Calculated properties

RPBE gives Ti at the Σ13 (31-40)[0001] symmetric tilt grain boundary in hcp Ru (one solute atom per 0.83 nm²) (remark: only its sign in r2SCAN was checked against measurements; the host has moments that may be an artifact) a Rice-Wang change in the work of separation per solute atom (negative if embrittling) (solute at its most stable site on either fracture surface) of -0.02 eV.

r²SCAN gives manganese at the Σ17 (530)[001] symmetric tilt boundary of bcc Mo (one solute atom per 0.87 nm²) (remark: only its sign was checked against measurements) a Rice-Wang change in the work of separation per solute atom (negative if embrittling) (solute at its most stable site on either fracture surface) of -0.84 eV and a change in the work of separation per area (solute at its most stable site on either fracture surface) of -0.15 J/m².

r²SCAN gives Cl solute at the Σ7(321)[-111] STGB of fcc Cu (one solute atom per 0.96 nm²) (remark: only its sign was checked against measurements) a Rice-Wang change in the work of separation per solute atom (negative if embrittling) (solute at its most stable site on either fracture surface) of -3.05 eV and a change in the work of separation per area (solute at its most stable site on either fracture surface) of -0.51 J/m².

RPBE predicts that boron at the Σ3 (111)[1-10] symmetric tilt grain boundary in fcc iridium (one solute atom per 0.77 nm²) (remark: only its sign in r2SCAN was checked against measurements) has a Rice-Wang change in the work of separation per solute atom (negative if embrittling) (solute left where the cleavage finds it) of -0.47 eV.